DFT results

4H-SiC (P63mc), Hg at the Si position, 4H polytype, charge +1, spin 3/2, on the hexagonal site of Si, about C3v symmetry, nucleus: Si with 4 C at 1.86 to 1.89 Å, 1.86 Å from the atom with the most spin, mean of 6 alike; PBEsol on HSE06 geometries (remark: the isotropic part lacks core polarization); A_iso(²⁹Si) 4.08 MHz; anisotropic HF interaction constant b for ²⁹Si (defined by A∥ = a + 2b) -0.39 MHz
bixbyite In2O3, Se at the O position, M_tot = 0 μ_B at q = +2, M_tot = 1 μ_B at q = +1; HSE (remark: one charge is never the lowest (negative U); the host also self-traps holes; such energies were too low in their lab check); vertical luminescence energy for valence-band hole capture, initial defect charge +1 0.17 eV
amorphous phase of Y2Si2O7, one Kr atom, solute at rest in its lowest-energy site in one amorphous cell, centred 2.5 Å from the nearest atom of the solute-free host, minimum solute–host separation r(Kr–O) = 2.76 Å; r²SCAN+rVV10 (remark: a learned potential made the glass); Kr Bader charge 0.01 e; max. atomic displ. (host atoms) 0.32 Å; glass-network distortion energy ΔE_dist 0.37 eV
HfSiO4 (I41/amd), B at the Si position neighboring Si on the Hf site, charge -2, Cs symmetry, local vibrational mode: the 3rd highest of 3, in a phonon gap; RPBE at r²SCAN's lattice (remark: its lab check passed, but had no case like this); harmonic vibrational wavenumber 771 cm-1